Simulation summary

[TASK] complex of one oxygen vacancy and 2 fluorine atoms near the a-La₂O₃/a-SiO₂ interface, 1.8 Å into the a-La₂O₃ from interface 1 (remark: one site in one model; a metastable level in HSE06; includes a wider rearrangement of the stack; involves a charge at which the stack's own anions bond to each other; the same calculation in HSE06 missed its lab check): transition level above valence band of amorphous La2O3 (+2/+1) = 1.10 eV